DFT results

When a (101)-oriented surface of (C3AsN3F8)3(C3AsN3IF7) (P1, #1) is calculated with r²SCAN+rVV10, the surface energy γ is 0.12 J/m^2.